Calculated properties

Calculations on PdCoSi2 (#4) with PBEsol yield a volume of 12.2 Å³/atom.
With PBE, we obtain for Mg5ZnO6 (P31m) an energy of mixing from ZnO and MgO in the P63mc structure of -4.026 meV/atom.
Calculations on Ni substituting for Cu in TiCuAl4 (I4/mmm) (1 in 4) with PBEsol yield a lattice constant a of 6.326 Å, a lattice constant c of 5.444 Å, a mean distance from the doped site to its 10 nearest neighbours of 2.612 Å and a change in volume per atom of -0.631 %.
Calculations on the (11-20) surface of LaYO3 (P3m1) (7.6 Å film) with r²SCAN yield an ionization energy of 4.34 eV.
With PBEsol, we obtain for neutral antisite cobalt on the tantalum sublattice in ordered Ta0.5Nb0.5Co2 (#216) (24-atom host supercell) (remark: doubtful) a net spin moment of the cell of 5.753 μB.
With r²SCAN, we obtain for a tungsten substitutional on hafnium in TiHfGe2Si2 (#22) (dopant: W, 25%) a density of states within about 0.4 eV of the Fermi level of 0.292 states/eV per atom.
Calculations on Zn3MgGe2Si2N8 (#1) with GLLB-SC (remark: doubtful) yield a hole mass (harmonic mean over directions) of 0.785 m_e.
Calculations on a neutral Mo-on-W antisite in WMoS3Te (P3m1) (24-atom cell, from the pure elements) with optB88-vdW yield a formation energy of -0.16 eV.
Calculations on a neutral oxygen vacancy in ZrO2 (#137) (24-atom host supercell) with PBEsol yield a computed widest gap near the Fermi level of 2.811 eV and a computed gap between filled and empty levels of 0.976 eV. Experiment gives undoped ZrO2 (tetragonal, P42/nmc) a band gap of 5.8 eV.
Calculations on a MoAs2(100) slab (#12) (7.9-Å-thick slab) with PET-OMAD-S (machine-learned potential) yield a surface energy of 1.32 J/m2.
With HSE06, we obtain for a 2D form of PtS2 (#164) (2-layer stack) a computed smallest direct gap of 1.923 eV.
Calculations on AuCuSn2 (#164) with PBE (remark: doubtful: the cell and its end members may not have kept one structure) yield an energy of mixing from SnCu and SnAu in the P63/mmc structure of -13.90 meV/atom.